Calculated properties

TiN (Fm-3m), type-B close-packed step edge with a triangular microfacet on the N-terminated (111) face, unreconstructed, one layer high, from the vicinal (221) surface with terraces 8.6 Å wide, second lowest-energy edge termination in PBEsol at midway chemical potentials, whose least coordinated atom is N with 2 neighbours, with 0.33 more N atoms per period than the crystal and its terraces would have by DFT-PBEsol (remark: the same calculation in r2SCAN+rVV10 missed its lab check; may include a rearrangement that the flat terrace's cell can't make; the unreconstructed terrace may be unstable against steps) -> ledge energy per edge period with μ at the mean of its pure-element bounds 2262 meV, ledge energy per unit length at the centre of the chemical potential window set by the pure elements 759.7 meV/Å, E_step per period (Ti-rich, μ_Ti = μ of pure Ti) 2910 meV, E_step per period (N-rich, μ_N = μ of pure N) 1614 meV
Ru (P63/mmc), step along [0001] on the (10-10) surface, unreconstructed, terrace ending in a close pair of planes, one layer high, from the vicinal (2-1-10) surface with terraces 4.0 Å wide, second lowest-energy edge termination in PBEsol, whose least coordinated atom is Ru with 5 neighbours by LDA on rescaled PBEsol geometries (remark: the same calculation in r2SCAN+rVV10 missed its lab check) -> energy to form one repeat length of step edge 1338 meV, step energy per unit length 317.2 meV/Å
Mo (Im-3m), [0-11] step (for a miscut toward (100)) on the (211) surface, unreconstructed, one layer high, from the vicinal (411) surface with terraces 4.5 Å wide by DFT-PBEsol (remark: the same calculation in r2SCAN+rVV10 missed its lab check; depends on the convention for the terraces' area, here their perpendicular projection) -> energy to form one repeat length of step edge 409 meV, step energy per unit length 92.6 meV/Å
Cu (Fm-3m), B step edge (close-packed, triangular microfacet) on the (111) face, unreconstructed, one layer high, from the vicinal (331) surface with terraces 5.1 Å wide by r2SCAN+rVV10 on rescaled PBEsol geometries (remark: this method missed its lab check) -> energy to form one repeat length of step edge 328 meV, step energy per unit length 129.9 meV/Å
NiAl (Pm-3m), [011]-oriented step edge on the aluminum-terminated (100) face, unreconstructed, one layer high, from the vicinal (3 -1 1) surface with terraces 6.1 Å wide, third lowest-energy edge termination in PBEsol at midway chemical potentials, whose least coordinated atom is Al with 4 neighbours, with 1 more Al atom per period than the crystal and its terraces would have by DFT-PBEsol (remark: the same calculation in r2SCAN+rVV10 missed its lab check) -> ledge energy per edge period with μ at the mean of its pure-element bounds 1336 meV, ledge energy per unit length at the centre of the chemical potential window set by the pure elements 330.1 meV/Å, E_step per period (Ni-rich, μ_Ni = μ of pure Ni) 2016 meV, E_step per period (Al-rich, μ_Al = μ of pure Al) 657 meV
NiSi2, open step along [11-2] on the (111) surface, fluorite structure, unreconstructed, terrace ending in a whole Si-Ni-Si layer, one layer high, from the vicinal (021) surface with terraces 3.8 Å wide, lowest-energy edge termination in PBEsol at midway chemical potentials, whose least coordinated atom is Si with 6 neighbours, with 1 more Si atom per period than the crystal and its terraces would have by LDA on rescaled PBEsol geometries (remark: the same calculation in r2SCAN+rVV10 missed its lab check) -> ledge energy per edge period with μ at the mean of its pure-element bounds 1196 meV, ledge energy per unit length at the centre of the chemical potential window set by the pure elements 182.0 meV/Å, E_step per period (Ni-rich, μ_Ni = μ of pure Ni) 1541 meV, E_step per period (Si-rich, μ_Si = μ of pure Si) 850 meV
RuAl (Pm-3m), [011]-oriented step edge on the aluminum-terminated (100) face, unreconstructed, one layer high, from the vicinal (2 -1 1) surface with terraces 4.2 Å wide, second lowest-energy edge termination in PBEsol at midway chemical potentials, whose least coordinated atom is Al with 4 neighbours, with 1 more Al atom per period than the crystal and its terraces would have by RPBE on rescaled PBEsol geometries (remark: the same calculation in r2SCAN+rVV10 missed its lab check) -> ledge energy per edge period with μ at the mean of its pure-element bounds 1752 meV, ledge energy per unit length at the centre of the chemical potential window set by the pure elements 410.1 meV/Å, E_step per period (Ru-rich, μ_Ru = μ of pure Ru) 2381 meV, E_step per period (Al-rich, μ_Al = μ of pure Al) 1122 meV
Al3Sc, B step (close-packed, with a triangular microfacet) on the (111) surface, L12 structure, unreconstructed, one layer high, from the vicinal (332) surface with terraces 13.3 Å wide, second lowest-energy edge termination in PBEsol at midway chemical potentials, whose least coordinated atom is Sc with 7 neighbours, with 0.33 more Sc atoms per period than the crystal and its terraces would have by DFT-PBEsol (remark: the same calculation in r2SCAN+rVV10 missed its lab check) -> ledge energy per edge period with μ at the mean of its pure-element bounds 614 meV, ledge energy per unit length at the centre of the chemical potential window set by the pure elements 106.6 meV/Å, E_step per period (Al-rich, μ_Al = μ of pure Al) 928 meV, E_step per period (Sc-rich, μ_Sc = μ of pure Sc) 301 meV
WSi2, ledge along [1-10] on the (110)-oriented surface, C11b structure, unreconstructed, one layer high, from the vicinal (1 1 -1) surface with terraces 7.8 Å wide, second lowest-energy edge termination in PBEsol at midway chemical potentials, whose least coordinated atom is Si with 5 neighbours, stoichiometric by r2SCAN+rVV10 on rescaled PBEsol geometries (remark: this method missed its lab check; the unreconstructed terrace may be unstable against steps) -> energy to form one repeat length of step edge 509 meV, step energy per unit length 112.1 meV/Å
Al (Fm-3m), open [11-2] step on the (111) surface, unreconstructed, one layer high, from the vicinal (465) surface with terraces 14.2 Å wide by r2SCAN+rVV10 on rescaled PBEsol geometries (remark: this method missed its lab check) -> energy to form one repeat length of step edge 491 meV, step energy per unit length 100.7 meV/Å
CoSi2, open step along [11-2] on the (111) surface, fluorite structure, unreconstructed, terrace ending in a whole Si-Co-Si layer, one layer high, from the vicinal (375) surface with terraces 9.4 Å wide, second lowest-energy edge termination in PBEsol at midway chemical potentials, whose least coordinated atom is Si with 5 neighbours, stoichiometric by DFT-PBEsol (remark: the same calculation in r2SCAN+rVV10 missed its lab check) -> energy to form one repeat length of step edge 1837 meV, step energy per unit length 282.2 meV/Å
Ta (Im-3m), ledge along [1-10] on the (110)-oriented surface, unreconstructed, one layer high, from the vicinal (3 3 -2) surface with terraces 4.9 Å wide by RPBE on rescaled PBEsol geometries (remark: the same calculation in r2SCAN+rVV10 missed its lab check) -> energy to form one repeat length of step edge 809 meV, step energy per unit length 171.3 meV/Å